DFT results

With hybrid DFT (HSE06), we obtain for OsGa2 [Fddd] a calculated minimum direct energy gap of 1.595 eV.

With DFT (LDA), we obtain for Zr2TiVS8 [P2/m] a near-Fermi-level density of states (DOS, window half-width ≈ 0.4 eV) of 0.360 states/eV per atom, a spin polarization ratio near the Fermi energy of 62.71 % and a largest local spin magnetic moment μ_spin of 1.251 μ_B.

Calculations on a neutral Ca vacancy in CaScS2 [R-3m] (28-atom cell) with hybrid DFT (HSE06) yield a near-Fermi-level density of states (DOS, window half-width ≈ 0.4 eV) of 0.317 states/eV per atom.

Calculations on Sc3Zn4Si2 [P-62m] with MACE-MPA-0 (machine-learned potential) yield an elastic tensor component C44 of 82.81 GPa, a ν (Hill average) of 0.218, a polycrystalline longitudinal sound velocity of 5.816 km/s, a vt (polycrystal) of 3.491 km/s and a Debye temperature from elastic constants of 449.4 K.

Calculations on Zr2NbSi2 [P4/mbm] with PBEsol+DMFT yield a maximum long-time d-shell magnetic moment in the paramagnetic phase of 0.081 μ_B and a largest unscreened (instantaneous) d-shell local moment of 1.744 μ_B.

With HSE12, we obtain for the (100) surface plane of Hf3In4 [P4/mbm] (15.2 Å film) (remark: doubtful: it includes the strain energy of another functional's geometry) a surface energy of 1.5 J/m².

With hybrid DFT (HSE06), we obtain for the neutral Pd vacancy in CoPdO3 [R-3] (40-atom cell) a near-Fermi-level density of states (DOS, window half-width ≈ 0.4 eV) of 0.393 states/eV per atom.

With DFT (PBEsol), we obtain for ordered GaP0.75Sb0.25 [I-42m] a formation energy of -0.3 eV per atom.

With hybrid DFT (HSE06), we obtain for the (010) surface plane of BaRu2Ge2 [Fddd] (10.5 Å film) a calculated bandgap of 0.0 eV.

Calculations on Sr4CaZn [P4/mmm] with hybrid DFT (HSE06) yield a V/N of 46 Å³ per atom.

With DFT (r2SCAN), we obtain for the (100) surface of Tl2HgSiSe4 [I-42m] (11.9 Å film) a calculated minimum direct energy gap of 1.325 eV.

With HISS, we obtain for the (010) surface plane of V7Ru5 [Cmmm] (6.3 Å film) a WF of 4.7 eV.

With DFT (r2SCAN), we obtain for a neutral S-on-Br antisite in a sheet of ZrS2Br2 (30-atom cell) a net spin magnetisation per cell of 1 μ_B and a largest local spin magnetic moment μ_spin of 0.175 μ_B.

Calculations on the (001) surface plane of MnCo4Ge6 [I-42m] (4.3 Å film) with DFT (PBEsol) yield a near-Fermi-level density of states (DOS, window half-width ≈ 0.2 eV) of 0.817 states/eV per atom, a spin polarization ratio near the Fermi energy of 31.28 % and a largest local spin magnetic moment μ_spin of 4.135 μ_B.

With hybrid DFT (HSE06), we obtain for the (11-20) surface of PtAg2Cu3 [R3m] (6.8 Å film) a near-Fermi-level density of states (DOS, window half-width ≈ 0.2 eV) of 0.253 states/eV per atom.

With hybrid DFT (HSE06), we obtain for a slab model of the (100) surface of RuCoNiAl (about 7 Å thick, with Pt for the outermost Al) a calculated bandgap of 0.0 eV.

Calculations on substitutional Ge on the Ru site in ruthenium diboride [Pmmn] (1 in 8) with rev-vdW-DF2 yield a near-Fermi-level density of states (DOS, window half-width ≈ 0.4 eV) of 0.287 states/eV per atom.

With DFT (PBEsol), we obtain for Cu2ZnAlSe4 [I-42m] a near-Fermi-level density of states (DOS, window half-width ≈ 0.4 eV) of 0.480 states/eV per atom.

Calculations on substitutional Pt on the Ni site (site 1 of 2) in Cs4CdNi3F12 [R-3m] (1 in 6) with B1WC yield a calculated widest gap in the density of states around EF of 3.246 eV, a calculated electronic gap between occupied and empty levels of 3.246 eV, a net spin magnetisation per cell of 11.95 μ_B and a largest local spin magnetic moment μ_spin of 1.747 μ_B.

With optB86b-vdW, we obtain for the (11-20) surface plane of RuIr3 [R-3m] (8.1 Å film) (remark: doubtful: it includes the strain energy of another functional's geometry) a surface energy of 3.4 J/m².

With hybrid DFT (HSE06), we obtain for substitutional S on the O site in LaNbPO [P4/nmm] (1 in 8) a substitutional energy of 4.2 eV.

With DFT (r2SCAN), we obtain for Mg2Y2Pd8SnPb3 [Cm] a V/N of 19 Å³ per atom.

Calculations on the (11-20) surface plane of Hf4C2AsTe [P-6m2] (6.9 Å film) with SevenNet-l3i5 (machine-learned potential) yield a surface energy of 1.3 J/m².

With hybrid DFT (HSE06), we obtain for TaVWSi6 [Fmm2] a calculated bandgap of 0.0 eV.